Simulation summary

We ran r2SCAN+D4 on CaMg in Cmmm, orthorhombic (remark: doubtful: it includes the strain energy of another functional's geometry) and found that its energy of mixing from Mg and Ca in the P63/mmc structure is -93.92 meV/atom.

We ran GGA-PBEsol on CaMg7 in P-6m2, hexagonal (remark: doubtful) and found that its energy of mixing from Mg and Ca in the P63/mmc structure is 4.685 meV/atom.